Simulation summary

r²SCAN run on tetragonal Fe2CoB2 (space group P4/mbm) finished: crystal density = 7.37 g/cm^3, cohesion energy = 5.52 eV/atom, density of states at the Fermi energy = 0.513 per eV per atom
r²SCAN run on orthorhombic CsNiPd4As3 (space group Cmcm) finished: crystal density = 8.29 g/cm^3, energy above the convex hull of competing phases = 47 meV per atom, cohesion energy = 3.78 eV/atom, density of states at the Fermi energy = 0.53 per eV per atom